Calculations on the gas-phase reaction RhCl(cod) → Rh(cod) + Cl (cod: 1,5-cyclooctadiene) with ωB97M(2)//PBE0-D3(BJ) (remark: not checked against measurements) yield a bond strength as the dissociation enthalpy at T = 298 K of 410.3 kJ/mol.

With r2SCAN-D4//PBE0-D3(BJ), we obtain for the gas-phase reaction HfCl3(OH) → HfCl3 + OH (remark: not checked against measurements) a bond strength as the dissociation enthalpy at T = 298 K of 544.2 kJ/mol.

With ωB97M(2)//PBE0-D3(BJ), we obtain for the gas-phase reaction ZrCp2(NEtMe)2 → ZrCp2(NEtMe) + NEtMe (remark: not checked against measurements) a bond strength as the dissociation enthalpy at T = 298 K of 297.8 kJ/mol.

With ωB97M(2)//PBE0-D3(BJ), we obtain for the gas-phase reaction ZrFCl3 → ZrCl3 + F (remark: not checked against measurements) a bond strength as the dissociation enthalpy at T = 298 K of 628.4 kJ/mol.